compound, symmetry, method, mean atomic volume [Å^3/atom]
rhombohedral AlGeSe, R-3m, r2SCAN+rVV10, 24.2